First-principles data

formula	space group	measured	method	computed Eg [eV]
chalcopyrite zinc silicon phosphide	-	band gap = 2.08 eV (300 K, pseudodirect, reflectance spectra)	HSE06	2.00
tetragonal OsRu₂NbY₂	P4/mmm	-	PBEsol	0.00
hexagonal Ga₃Mo₂Ti₃H	P6₃/mcm	-	r2SCAN	0.00
trigonal TlRb₂IBr₂	P3̄m1	-	PBEsol	3.03